According to RPBE, ordered PbS0.6Se0.4 (No. 166) has a mean atomic volume of 29 A^3/atom. According to SevenNet-l3i5+D3(BJ) (machine-learned potential), HgCd7S6Se2 (No. 8) has a frequency of the lowest Γ-point optical mode (negative values denote imaginary frequencies) of 20.20 cm⁻¹. At the GGA-PBEsol level, AgSe (No. 15) shows a density of electronic states g(E) within roughly 0.4 eV on either side of the Fermi level of 0.371 states/eV per atom. According to r²SCAN, ordered Ta0.5Nb0.5N (No. 187) (+1.2% [1-100] uniaxial strain) has a density of electronic states g(E) within roughly 0.2 eV on either side of the Fermi level of 0.043 states/eV per atom. At the HSE level, Bi2Mn2O3Se2 (No. 139) (+2% [100] uniaxial strain) (remark: not the ground state) shows a net magnetic moment μ of 1.1 μB/atom. At the PBE+D3 level, Ag5CuSn2 (Pm) (-1.2% uniaxial strain along [001]) shows a density of electronic states g(E) within roughly 0.2 eV on either side of the Fermi level of 0.266 states/eV per atom. According to HSEsol, LiBPbO4 (No. 82) has a theoretical band gap of 2.9 eV. According to WC, ZrTaSi4 (No. 12) has a theoretical band gap of 0.0 eV. At the SevenNet-0 (machine-learned potential) level, Zr3GeO8 (No. 25) shows a frequency of the lowest Γ-point optical mode (negative values denote imaginary frequencies) of 57.11 cm⁻¹. According to CHGNet 0.3.0 (machine-learned potential), MgCd2ZnO4 (No. 160) has a frequency of the lowest Γ-point optical mode (negative values denote imaginary frequencies) of 37.91 cm⁻¹. At the PBE+U level, Co2TeO6 (No. 136) shows a maximum local spin moment of 3.050 μ_B. At the PBE+D3 level, SiGeS4 (P21) shows a CBM effective mass of 1.26 m0. At the PBE+D3(BJ) level, HfZrSnSe6 (P3m1) shows a density ρ of 6.420 g/cm3, an average nearest-neighbour interatomic distance of 2.692 angstrom, a lattice parameter a of 3.761 angstrom, a c-axis length of 18.21 angstrom and a mean distance between the selenium site and the 3 closest atoms of 2.692 angstrom. According to GGA-PBEsol, Sc2GaAlO6 (No. 187) has a formation energy per atom of -3.1 eV per atom. According to CHGNet 0.3.0 (machine-learned potential), ordered GaP0.2As0.8 (No. 160) ((0001)-plane biaxial strain: +2%) has a mean atomic volume of 23 A^3/atom. According to GGA-PBE, GeC2O6 (C222) has a mean atomic volume of 11 A^3/atom.